Ag2Al (space group P21/m)
functional: r2SCAN+SOC
DOS within ~0.2 eV of EF: 0.256 states/eV per atom